parallel bilayer of H-WTe2 on SnS2 in AbC CaC stacking, stacking listed bottom to top, anions in uppercase, layers strained to a common in-plane lattice constant; r2SCAN+rVV10 (remark: not checked against measurements; rough, as the gap is nearly or fully closed); energy relative to AbC AbA stacking: 71.93 meV per unit cell; vertical separation between the closest atomic planes of neighboring layers: 3.996 Å; electrostatic potential offset between vacuum plateaus (top minus bottom): 178.6 mV